Simulation summary

brookite TiO₂(001) (Pbca, free-standing slab, 6 cation layers), hkl in the 9.2 × 5.4 × 5.1 Å cell setting, NH-for-O substitution at 2 per 50 Å² on each face; r²SCAN+rVV10 (remark: not checked against measurements); change from the bulk in the spacing between cation layers 1 and 2 (counted from the surface, mean of both faces): -5.2 %; change from the bulk in the spacing between cation layers 2 and 3 (counted from the surface, mean of both faces): 0.7 %; change from the bulk in the spacing between cation layers 3 and 4 (counted from the surface, mean of both faces): -0.5 %
gas-phase reaction SnH3Br → SnH3 + Br; PBE0-D3(BJ); bond dissociation enthalpy at 298 K: 331.0 kJ/mol; reaction entropy at 298 K and 1 bar: 127 J/(mol K)